First-principles data

According to PBE+D3(BJ), SeS3 (Cmc21, orthorhombic) (remark: doubtful: the cell and its end members may not have kept one structure) has a mixing energy relative to Se and S in the Pbam structure of 21.31 meV atom⁻¹.
According to r2SCAN+D3(BJ), Se3S5 (Cm, monoclinic) (remark: doubtful: it includes the strain energy of another functional's geometry) has a mixing energy relative to Se and S in the Pbam structure of 20.70 meV atom⁻¹.